Calculations on K3OI [Pm-3m] with WC yield a computed minimum direct energy gap of 1.133 eV.